First-principles data

## Sc2Zr3Zn2 (R3m), Au substituting for Zn (next to 4 Sc, 3 Zn and 4 Zr), 1 in 8
r2SCAN+D3(BJ)-ATM results
substitution energy: -0.72 eV

## tetragonal Ca2MgCu3As4 (P-4m2), Zn atom occupying a Cu lattice site (ZnCu) (4-fold site), 1 out of 12
AM05 results
remark: doubtful: it includes the strain energy of another functional's geometry
substitution energy: 0.20 eV